{"formula": "Ag2CdZn3Ga2S8", "sg": "P1", "case": "-3% uniaxial strain along [010]", "xc": "DFT (r2SCAN)", "hole mass (harmonic mean over directions) [m_e]": 0.558, "energy relative to the unstrained cell [meV/atom]": 4.208, "uniaxial stress, positive in tension [GPa]": -1.977}
{"formula": "BeHg4Se2Te3", "sg": "R3m", "xc": "DFT (r2SCAN)", "volume [Å³/atom]": 30.7}
{"formula": "PbAlAgSe4", "sg": "I-4", "xc": "hybrid DFT (HSE06)", "mean electron effective mass [m_e]": 0.19}
{"formula": "YCa2SrTe4", "sg": "P2/m", "xc": "MACE-MPA-0 (machine-learned potential)", "volume [Å³/atom]": 32.7}
{"formula": "ordered Mg0.5Zn0.5Se0.5Te0.5", "sg": "R3m", "xc": "vdW-DF3-opt1", "volume [Å³/atom]": 27.4}
{"formula": "SiP", "sg": "R-3m", "xc": "r²SCAN+D3(BJ)", "lattice constant a [Å]": 3.516, "lattice constant c [Å]": 22.62, "density [g/cm³]": 2.430, "mean distance to the nearest neighbour [Å]": 2.255, "experimental value": "SiP (Cmc21): density 2.4 g/cm³ (powder)"}
{"formula": "TiMnSe4", "sg": "P2/m", "xc": "MVS", "calculated band gap [eV]": 0.00}
{"formula": "ordered Hf0.5Zr0.5N", "sg": "P-6m2", "xc": "DFT-PBEsol", "formation energy [eV/atom]": -1.93}